Formula & Symmetry & Case & Method & Density of states within about 0.4 eV of the Fermi energy [states/eV per atom] \\
\hline
Hf4VC5 & R-3m & neutral Hf vacancy (site 2 of 2), 30-atom cell & DFT (PBEsol) & 0.283 \\